Simulation summary

We ran HISS on a single oxygen vacancy flanked by 2 N that substitute for 2 O, near the interface of amorphous SiO₂ on amorphous InGaZnO₄ (6.4 Å into the amorphous InGaZnO4 from interface 1) (remark: one site in one model; a metastable level in HSE06; a nearby site is lower; a lower state of another sort isn't counted; includes a wider rearrangement of the stack; the same calculation in HSE06 missed its lab check) and found that its Et − Ev (+3/+2), a-InGaZnO₄ is 2.23 eV.